Rb5Hg19 (I4/m): calculated and measured properties

### Lattice constant a
| source | value | notes |
|---|---|---|
| r2SCAN | 11.83 Å | calculated |
| measured | 11.561 Å | defect BaAl4 type, tetragonal |

### Lattice constant c
| source | value | notes |
|---|---|---|
| r2SCAN | 10.88 Å | calculated |
| measured | 10.51 Å | defect BaAl4 type, tetragonal |